We ran DFT-LDA on intermetallic VRhCo4 [F-43m, #216] (remark: doubtful) and found that its computed VBM–CBM gap is 0.0 eV.
We ran HSE06 hybrid DFT on Mn2BiS (manganese bismuth sulfide) [C2/m, #12] and found that its magnetic moment is 2.3 μB per atom.
When CdHgMn2Te4 (cadmium mercury manganese telluride) [P3m1, #156] (using the CdHgZn2Te4 cell parameters) is calculated with r2SCAN meta-GGA, the highest spin moment of any atom is 4.565 μB.
We ran r2SCAN meta-GGA on MgCd2Hg2Se5 (magnesium cadmium mercury selenide) [I-4m2, #119] and found that its cell parameter a is 4.332 Å, its unit-cell edge length c is 30.46 Å, its ρ_calc is 6.070 g/cc and its mean nearest-neighbour distance is 2.638 Å.